First-principles data

Compound & System & Theory & Remark & Result \\
\hline
α-cristobalite SiO2(101) with 4.9 single silanols per nm² & reaction O-Si(NMe2)3* + NH3 → O-Si(NH2)(NMe2)2* + HNMe2 (co-reactant's ligand exchange; following O-H* + Si(NMe2)4 → O-Si(NMe2)3* + HNMe2; the grafted Si is bonded to one O of the surface), 1.63 nm² cell & transition-state theory on r2SCAN+rVV10 & this method missed its lab check on barriers; a higher saddle may lie on the way & log10 of the barrier-crossing rate in s⁻¹ per vacant site from the gas phase at 100 °C and 1 Torr -11.1; log10 of the barrier-crossing rate in s⁻¹ per vacant site from the gas phase at 200 °C and 1 Torr -8.7; log10 of the barrier-crossing rate in s⁻¹ per vacant site from the gas phase at 300 °C and 1 Torr -7.1; log10 of the barrier-crossing rate in s⁻¹ per vacant site from the gas phase at 400 °C and 1 Torr -5.9; log_10 k(100 °C) for barrier crossing by the adsorbed reactant (k in s⁻¹) -9.6; log_10 k(200 °C) for barrier crossing by the adsorbed reactant (k in s⁻¹) -5.4 \\
β-Si3N4(0001) with 6.0 F and 6.0 NH per nm² & etch step (*N)2(*NH)SiF + FNO(g) → (*N)2SiF2 + *NH(NO) (FNO breaking the Si-N back bond (to *NH)), 1.50 nm² cell & transition-state theory on HSE06-D3(BJ)//r2SCAN+rVV10 with a CCSD(T) cluster correction & r2SCAN+rVV10 missed its lab check on barriers; a lower path may exist; this method's largest rise lies between other states & log₁₀ of the barrier-crossing rate (s⁻¹ per free site) from the gas phase at 25 °C and 1 Torr -16.7; log₁₀ of the barrier-crossing rate (s⁻¹ per free site) from the gas phase at 250 °C and 1 Torr -9.4; log₁₀ of the barrier-crossing rate (s⁻¹ per free site) from the gas phase at 600 °C and 1 Torr -5.4; log10 of the forward rate constant (s⁻¹) at 25 °C, starting from the adsorbed reactant -10.2; log10 of the forward rate constant (s⁻¹) at 250 °C, starting from the adsorbed reactant -1.5; log10 of the forward rate constant (s⁻¹) at 600 °C, starting from the adsorbed reactant 3.2 \\
OH-terminated amorphous InGaZnO$_{4}$ (6.9 OH nm⁻²) & reaction O-SiH(NMe2)2* + H2O → O-SiH(NMe2)(OH)* + HNMe2 (co-reactant's ligand exchange; following O-H* + SiH(NMe2)3 → O-SiH(NMe2)2* + HNMe2; the grafted Si is bonded to one O of the surface), lateral cell size 1.16 nm² & transition-state theory on HSE06-D3(BJ)//r2SCAN+rVV10 & r2SCAN+rVV10 missed its lab check on barriers; a higher saddle may lie on the way; one patch of a glass that a learned potential made & log10 of the barrier-crossing rate in s⁻¹ per vacant site from the gas phase at 100 °C and 1 Torr 0.1; log10 of the barrier-crossing rate in s⁻¹ per vacant site from the gas phase at 200 °C and 1 Torr 0.5; log10 of the barrier-crossing rate in s⁻¹ per vacant site from the gas phase at 300 °C and 1 Torr 0.7; log10 of the barrier-crossing rate in s⁻¹ per vacant site from the gas phase at 400 °C and 1 Torr 0.9; log_10 k(100 °C) for barrier crossing by the adsorbed reactant (k in s⁻¹) 1.7; log_10 k(200 °C) for barrier crossing by the adsorbed reactant (k in s⁻¹) 4.0 \\
bare GaAs(110) & reaction H2O → OH* + H* (dissociative adsorption), 1.35 nm² cell & transition-state theory on HSE06-D3(BJ)//r2SCAN+rVV10 & r2SCAN+rVV10 missed its lab check on barriers & log10 r (r in s⁻¹ per free site), from the gas phase at 1 Torr and 200 °C -4.2; log10 r (r in s⁻¹ per free site), from the gas phase at 1 Torr and 300 °C -3.0; log10 r (r in s⁻¹ per free site), from the gas phase at 1 Torr and 400 °C -2.2; base-10 logarithm of the rate constant (s⁻¹) at 100 °C, with the adsorbed state as the initial state -6.8; base-10 logarithm of the rate constant (s⁻¹) at 200 °C, with the adsorbed state as the initial state -2.6; base-10 logarithm of the rate constant (s⁻¹) at 300 °C, with the adsorbed state as the initial state 0.1 \\